* C4H6O2S2 (space group P-1, No. 2), 3 GPa: HSE06+D3 calculated minimum direct energy gap 3.786 eV